Computed values

Task: estimate the r2SCAN+rVV10 result for the reaction CoCp(CO)2 → Co(C5H5)(CO)* + CO* (CoCp(CO)2 = dicarbonyl(cyclopentadienyl)cobalt) at a full inhibitor layer of acetylacetone (enol) (bound by Hacac → C5H7O2* + ½ H2; 2.7 per nm²), less one molecule per cell, on Cu(111) (clean surface) (1.48 nm² of surface per supercell) (remark: not checked against measurements; the inhibitors move aside, over an unknown barrier).
Answer: adsorbed-product state energy with respect to the isolated reactants -1.45 eV

Task: estimate the ωB97M-V//r2SCAN+rVV10 result for the reaction [C6H5O3P]H* + MoO2Cl2 → [C6H5O3P]MoO2Cl* + HCl at a full inhibitor layer of phenylphosphonic acid (bound by PhPO3H2 + OH* → PC6H6O3* + H2O; 3.4 per nm²), less one molecule per cell, on amorphous SiO2 film surface with an areal OH density of 4.1/nm² (1.45 nm² of surface per supercell) (remark: not checked against measurements; a chelated product may be lower; one patch of a glass that a learned potential made; the slab has a lower form).
Answer: adsorbed-product state energy with respect to the isolated reactants -0.62 eV and ΔE, separated reactants → separated products -0.36 eV

Task: estimate the rev-vdW-DF2//r2SCAN+rVV10 result for the reaction CCTBA → C12H9Co2O6* + H* (by C-H scission; CCTBA = dicobalt hexacarbonyl tert-butylacetylene) at a full inhibitor layer of (dimethylamino)trimethylsilane (bound by SiMe3(NMe2) → SiC5H14N* + ½ H2; 1.9 per nm²) on bare Ru(0001) (1.57 nm² cell) (remark: not checked against measurements; other bonds change too; the inhibitors move aside, over an unknown barrier).
Answer: adsorbed-product state energy with respect to the isolated reactants -2.37 eV

Task: estimate the RPBE//r2SCAN+rVV10 result for the reaction C4H10O3P* + H2 → BuPO3H2 + H* at a full inhibitor layer of butylphosphonic acid (bound by BuPO3H2 → PC4H10O3* + ½ H2; 5.6 per nm²) on bare (100) face of TiN (1.78 nm² of surface per supercell) (remark: r2SCAN+rVV10 missed its lab check on layers' densities and losses).
Answer: adsorbed-product state energy with respect to the isolated reactants 2.51 eV, ΔE, separated reactants → separated products 0.40 eV and by-product desorption energy -2.10 eV

Q: What does optB88-vdW//r2SCAN+rVV10 give for the reaction MoO2(acac)2 → MoC10H14O5* + O* (MoO2(acac)2 = bis(acetylacetonato)dioxomolybdenum) on Si(100)-(2×1) with H-Si-Si-H surface dimers (one H per dimer atom) (2.36 nm² of surface per supercell) (remark: not checked against measurements; other bonds change too)?
A: The adsorbed-product state energy with respect to the isolated reactants is -1.78 eV.

Task: estimate the HSE06-D3(BJ)//r2SCAN+rVV10 result for the reaction O-[C4H12NSi]* + Hf(NMe2)4 → O-Hf(NMe2)3* + [C4H12NSi]NMe2 (Hf(NMe2)4 = tetrakis(dimethylamido)hafnium) at a full inhibitor layer of bis(dimethylamino)dimethylsilane (bound by SiMe2(NMe2)2 + H* → SiC4H12N* + C2H7N; 2.8 per nm²), less one molecule per cell, on wurtzite-type CoO(0001) surface with a bridging OH coverage of 5.7 nm⁻² (model of the native oxide of Co) (1.40 nm² of surface per supercell) (remark: not checked against measurements).
Answer: ΔE, separated reactants → separated products -0.24 eV

Task: estimate the ωB97M-V//r2SCAN+rVV10 result for the reaction Ru(acac)2(CO)2 → Ru(acac)2(CO)* + CO (Ru(acac)2(CO)2 = bis(acetylacetonato)dicarbonylruthenium) on a-Si3N4 with 4.3 NH2/nm² and 4.3 NH/nm² (2.33 nm² of surface per supercell) (remark: not checked against measurements; its edge-sharing tetrahedra may be unusually reactive; one patch of a glass that a learned potential made; the slab has a lower form).
Answer: adsorbed-product state energy with respect to the isolated reactants -0.83 eV, ΔE, separated reactants → separated products -0.57 eV and by-product desorption energy 0.26 eV

Q: What does RPBE//r2SCAN+rVV10 give for the reaction SiMe3(NMe2) → C5H14NSi* + H* (by C-H scission, on the surface's metal atoms; SiMe3(NMe2) = (dimethylamino)trimethylsilane) on distorted bare cubic TaN(100) surface (1.54 nm² of surface per supercell) (remark: not checked against measurements; a structure isn't fully relaxed; its electronic state is in doubt; the ideal slab's distortion is peculiar to this cell)?
A: The adsorbed-product state energy with respect to the isolated reactants is -0.26 eV.

Q: What does RPBE//r2SCAN+rVV10 give for the reaction C4H11O3Si* + H2 → Si(nBu)(OH)3 + H* at a full inhibitor layer of butyltrihydroxysilane (bound by Si(nBu)(OH)3 → SiC4H11O3* + ½ H2; 5.4 per nm²) on W(110) (clean surface) (1.48 nm² of surface per supercell) (remark: r2SCAN+rVV10 missed its lab check on layers' densities and losses)?
A: The adsorbed-product state energy with respect to the isolated reactants is 1.12 eV, the ΔE, separated reactants → separated products is -1.39 eV, the ΔE, separated reactants → separated products, annealed surface is -1.85 eV and the by-product desorption energy is -2.51 eV.

Q: What does r2SCAN+rVV10 give for the reaction C6H17N2Si* → CH2* + C5H15N2Si* at a full inhibitor layer of bis(dimethylamino)dimethylsilane (bound by SiMe2(NMe2)2 → SiC6H17N2* + ½ H2; 0.7 per nm²) on Co(0001) (clean surface) (1.47 nm² of surface per supercell) (remark: this method missed its lab check on layers' densities and losses; the products may lie far above their lowest places)?
A: The ΔE_rxn (adsorbed products) is 0.13 eV.

Q: What does rev-vdW-DF2//r2SCAN+rVV10 give for the reaction Hf(NMe2)4 → HfC8H24N4(H)* (in which the surface's O-H bond parts, with what it took from the surface in brackets; Hf(NMe2)4 = tetrakis(dimethylamido)hafnium) at a full inhibitor layer of butyltrihydroxysilane (bound by Si(nBu)(OH)3 + OH* → SiC4H11O3* + H2O; 4.2 per nm²) on amorphous HfO2 film surface with an areal OH density of 6.7/nm² (1.19 nm² of surface per supercell) (remark: not checked against measurements; one patch of a glass that a learned potential made; the reference layer relaxed to a lower form)?
A: The adsorbed-product state energy with respect to the isolated reactants is -0.71 eV.

Task: estimate the HSE06-D3(BJ)//r2SCAN+rVV10 result for the reaction O-H* + Ru(EtCp)2 → O-Ru(EtCp)* + EtCpH (Ru(EtCp)2 = bis(ethylcyclopentadienyl)ruthenium) at a full inhibitor layer of aniline (bound by aniline + OH* → C6H6N* + H2O; 2.7 per nm²) on OH-terminated a-MoO3 (4.1 OH/nm²) as a model for molybdenum native oxide (1.46 nm² of surface per supercell) (remark: not checked against measurements; a surface atom is drawn up, over an unknown barrier; one patch of a glass that a learned potential made).
Answer: adsorbed-product state energy with respect to the isolated reactants 1.05 eV and ΔE, separated reactants → separated products 2.20 eV

Task: estimate the optB88-vdW//r2SCAN+rVV10 result for the reaction Ru(EtCp)* + H2 → RuH* + EtCpH on amorphous WO3 with 4.1 OH per nm² (a model of tungsten's native oxide), carrying the product of O-H* + Ru(EtCp)(NC4H4) → O-Ru(EtCp)* + pyrrole (1.46 nm² of surface per supercell) (remark: not checked against measurements; one patch of a glass that a learned potential made; the reference surface relaxed to a lower form).
Answer: adsorbed-product state energy with respect to the isolated reactants 0.32 eV and ΔE, separated reactants → separated products, annealed surface 2.76 eV

Task: estimate the optB88-vdW//r2SCAN+rVV10 result for the reaction MoOF3* + H2 → MoHF3(OH)* on amorphous Al2O3 with 7.2 OH per nm², carrying the product of O-H* + MoOF4 → O-MoOF3* + HF (1.11 nm² cell) (remark: not checked against measurements; one patch of a glass that a learned potential made; the slab has a lower form).
Answer: adsorbed-product state energy with respect to the isolated reactants 1.04 eV

Q: What does optB88-vdW//r2SCAN+rVV10 give for the reaction [C7H5O2]* + MoO2Cl2 → Cl* + [C7H5O2]MoO2Cl* at a full inhibitor layer of benzoic acid (bound by PhCOOH → C7H5O2* + ½ H2; 2.0 per nm²) on Mo(110) (clean surface) (1.54 nm² of surface per supercell) (remark: not checked against measurements)?
A: The adsorbed-product state energy with respect to the isolated reactants is -1.04 eV.